NaBiS2 [C2/c]; r²SCAN; net magnetization 0.00 μB/atom
(101̄7) trigonal dititanium carbide surface [R3̄m, no. 166]; r²SCAN; E_surf 2.16 J m-2